Computed values

When the band of the bend of OH bonded to Al and Si (one mode per cell) at the reacting site before the step Al-O-H* + HfCl4 → Al-O-HfCl3* + HCl (earlier: AlMe3 monomer binds at O-H and loses Me as CH4, then H2O replaces the grafted group's Me with OH, releasing CH4 (twice)) on OH-terminated α-cristobalite SiO2(101) with 4.9 single Si-OH groups per nm² (1.6 nm² cell) is calculated with GGA-PBEsol (remark: not checked against measurements; rough, from few k-points), the infrared intensity (per cell, summed over both in-plane directions) is 90 km/mol.